Calculated properties

r2SCAN run on CaAg3Ga2 (P6/mmm) finished: resistivity–mean free path product along the worst axis = 17.0 ×10⁻¹⁶ Ω m²
r2SCAN run on Pt3Sn (P63/mmc) finished: resistivity–mean free path product along the worst axis = 28.8 ×10⁻¹⁶ Ω m²